Simulation summary

Compound	Symmetry	System	Functional	Result
Mg-Sc-Pt compound MgScPt	P-62m, #189	(10-10) surface, slab thickness = 6.1 Å	PBEsol	work function 3.60 eV
Al4Ga3As6Sb	Imm2, #44	neutral Ga on the Al site (GaAl) (site 1 of 4), cell size N_atoms = 28	r2SCAN	mean outward shift of the defect site's first shell of neighbours 0.004 Å; largest shift of a host atom 0.004 Å